Cd6Se5Te in P3m1, neutral Te-on-Se antisite (site 5 of 5), 36-atom cell by PBEsol => mean outward NN displacement Δr around the defect 0.135 Å, largest atomic shift in the host crystal 0.142 Å
(100)-oriented In₂Ga₃Sb₅ surface in Imm2, orthorhombic, 6.7 Å thick layer by PBEsol => E_vac − E_VBM 4.67 eV